{"formula": "orthorhombic titanium indium oxide (Ti3InO)", "sg": "Cmcm, No. 63", "case": "neutral titanium-on-indium antisite defect, 30-atom cell, from the pure elements", "xc": "r2SCAN", "E_form [eV]": 0.63}